| crystal | system | theory | remark | result |
|---|---|---|---|---|
| amorphous InGaZnO_x (In/Ga/Zn molar ratio 3/1/2) | Zn atom (bonded to 5 O; 3.74 Å from the defect) at an O vacancy (charge 0; the missing O was bonded to 3 In; nearest metals In at 1.8 Å, In at 1.8 Å, In at 2.1 Å, Ga at 3.6 Å and Zn at 3.7 Å) | r²SCAN | such values missed their lab check; a learned potential made the glass | ⁶⁷Zn quadrupole coupling C_Q (eQV_zz/h) 12.3 MHz; electric field gradient asymmetry parameter 0.82 |
| Cl-terminated Si(110) | reaction H2(g) + Cl* → H* + HCl(g) (exchange with a surface group; the two bonds swap partners) at a surface Si atom, 1.25 nm² surface cell | transition-state theory on ωB97M-V//r2SCAN+rVV10 | not checked against measurements; a higher saddle may lie on the way; includes the strain of a crowded layer | base-10 logarithm of the per-site rate (s⁻¹, per free site) of barrier crossing from the gas at 1 Torr and 400 °C -11.6; base-10 logarithm of the per-site rate (s⁻¹, per free site) of barrier crossing from the gas at 1 Torr and 600 °C -8.0; base-10 logarithm of the per-site rate (s⁻¹, per free site) of barrier crossing from the gas at 1 Torr and 800 °C -5.8; base-10 logarithm of the per-site rate (s⁻¹, per free site) of barrier crossing from the gas at 1 Torr and 1000 °C -4.2 |